Computed values

At the transition-state theory on optB88-vdW//r2SCAN+rVV10 level, the reaction O-[C3H9Si]* + WF6 → O-WF5* + [C3H9Si]F at a full inhibitor layer of (dimethylamino)trimethylsilane (bound by SiMe3(NMe2) + H* → SiC3H9* + C2H7N; 2.8 per nm²) on amorphous SiO2 with 4.1 OH/nm² (1.45 nm² cell, gas at 10 Pa) (remark: not checked against measurements; one patch of a glass that a learned potential made; the slab has a lower form; with estimated vibrations) shows a base-10 logarithm of the per-site net rate in s⁻¹ at 250 °C, assuming no competing reactions of -12.9, a base-10 logarithm of the per-site net rate in s⁻¹ at 400 °C, assuming no competing reactions of -10.3 and a base-10 logarithm of the per-site net rate in s⁻¹ at 550 °C, assuming no competing reactions of -8.6.